Simulation summary

Formula; Space group; Theory; Remark; Result; experiment
Fe4O3F5; Pc; r2SCAN+U; -; "dNN(Fe–O) 1.82 angstrom; dNN(Fe–F) 2.01 angstrom"; -
C18H14HgN4S2; P-1; r2SCAN+rVV10; -; "dNN(N–H) 1.01 angstrom; dNN(C–H) 1.08 angstrom; dNN(C–N) 1.33 angstrom; distance between nearest carbon atoms 1.38 angstrom; dNN(C–S) 1.72 angstrom; dNN(Hg–N) 2.31 angstrom"; -
monoclinic PdCu2AgCl8; No. 10; r2SCAN+U+rVV10; -; "dNN(Cu–Cl) 2.28 angstrom; dNN(Pd–Cl) 2.31 angstrom; dNN(Ag–Cl) 2.44 angstrom"; -
h-thulium manganite; -; hybrid DFT (HSE06); 4f moments left out; magnitude of the largest Mn magnetic moment within atomic spheres 3.26 Bohr magnetons; ordered moment 3.8 μB (hexagonal YMnO3 type, for Mn, approximate, neutron diffraction)
GdAuSn; P63mc; DFT (r2SCAN); -; computed Eg 0.0 eV; -
triclinic Sb2Se; No. 1; r2SCAN+rVV10; -; E_f -0.1 eV atom⁻¹; -
tetragonal Ir4Ca2GeSi3; No. 115; DFT (r2SCAN); -; "bare plasma frequency ωpl 4.05 eV; rms electron group velocity at EF 4.98 ×10⁵ m/s; λ × ρ0 16.5 ×10⁻¹⁶ Ω m²; lowest plasma frequency ωp 2.03 eV; ħω_p (max) 4.74 eV; ρλ product along the best axis 12.2 ×10⁻¹⁶ Ω m²"; -
tetragonal MnZr10Sb5; No. 97; DFT (r2SCAN); -; "mean Zr Bader volume 17.9 Å³; mean Mn Bader volume 20.1 Å³; mean Sb Bader volume 30.1 Å³"; -
tetragonal In2Pt2Ba; No. 139; DFT (r2SCAN); -; E_f -0.8 eV atom⁻¹; -
BaCeCl6; C2/m; r2SCAN + SOC; -; "valence-band spin splitting Δv 0.00 meV; linear spin-splitting coefficient for holes 0.00 eV Å; spin splitting of the conduction band 0.00 meV; conduction band spin splitting parameter αc 0.00 eV Å"; -
tetragonal AgBCl4; No. 112; r2SCAN + SOC; -; r2SCAN band gap with spin-orbit coupling 4.25 eV; -
tetragonal IrTaHf2; No. 123; DFT (r2SCAN); -; computed energy gap including spin-orbit interaction 0.00 eV; -
Y6Mg5Zn; Cmmm; DFT (r2SCAN); -; "mean Bader effective charge QB of Y 1.09 e; mean Bader effective charge QB of Mg -0.91 e; mean Bader effective charge QB of Zn -2.01 e"; -
monoclinic Ga3Cu3Te4Se2; No. 9; r2SCAN+rVV10; -; "computed direct band gap 0.50 eV; computed energy gap including spin-orbit interaction 0.36 eV"; -
Ba3SrCo4O12; Pmm2; r2SCAN+U shifted to the HSE06 gap; -; "n(0) 2.33; electronic dielectric constant 5.44; index of refraction at 589 nm 2.49; double refraction at long wavelengths 0.292; birefringence at a wavelength of 589 nm 0.380; Vd 9.3"; -
monoclinic Cs4Sb2Se5; No. 8; r2SCAN+rVV10; -; "dNN(Sb–Se) 2.53 angstrom; dNN(Cs–Se) 3.52 angstrom"; -
CaGe; Cmcm; DFT (r2SCAN); -; density of states at the Fermi level 0.34 per eV per atom; -
tetragonal Pt4NiCa2Si3; No. 115; DFT (r2SCAN); -; mean atomic volume 17 Å³/atom; -
monoclinic BiCs3F; No. 14; r2SCAN+rVV10; -; mean atomic volume 42 Å³/atom; -
orthorhombic Al8Zn3Sr3; No. 71; DFT (r2SCAN); -; "CIE 1976 lightness 83; color coordinate a* 1; b* (CIELAB color) -1; C* value in CIELAB color space 1"; -
tetragonal AlCo2Sc3; No. 123; DFT (r2SCAN); -; bulk modulus B0 92 GPa; -
orthorhombic Ga3LaGe; No. 63; DFT (r2SCAN); -; "R(450 nm) 66 %; R(550 nm) 64 %; R(633 nm) 63 %; R(650 nm) 63 %"; -
orthorhombic Ba2As2S5; No. 29; r2SCAN+rVV10; -; E_f -1.3 eV atom⁻¹; -
triclinic FeMg2TeO6; No. 1; r2SCAN+U; -; "single-crystal elastic constant C11 271 GPa; single-crystal elastic constant C12 121 GPa; single-crystal elastic constant C13 99.6 GPa; single-crystal elastic constant C22 255 GPa; single-crystal elastic constant C23 92.6 GPa; single-crystal elastic constant C33 244 GPa"; -